Compound & Case & Theory & Remark & Arrhenius activation energy of molecular desorption (250 °C) [eV] & Log10 of the prefactor of molecular desorption in s⁻¹ (250 °C) & Log10 of the rate constant of molecular desorption in s⁻¹ (150 °C) & Log10 of the rate constant of molecular desorption in s⁻¹ (250 °C) & Log10 of the rate constant of molecular desorption in s⁻¹ (350 °C) \\
\hline
dried amorphous SiO$_{2}$ surface exposing strained Si sites (free OH density 1.4 nm⁻²) & Mo(CO)6 adsorbed, A = 1.45 nm² per cell & transition-state theory on r2SCAN+rVV10 & not checked against measurements; one patch of a glass that a learned potential made; the slab has a lower form & 0.56 & 17.2 & 10.5 & 11.8 & 12.7 \\